Simulation summary

vdW-DF-cx predicts that Pt$_2$Zr$_2$TeS$_2$Se$_5$ (Pm) (remark: doubtful: it includes the strain energy of another functional's geometry) has an energy of mixing ΔE$_{mix}$ (reference states: Zr$_2$Pt$_2$S$_3$Se$_5$ and Zr$_2$Pt$_2$Te$_3$Se$_5$, both in space group Pm) of 50.91 meV per atom.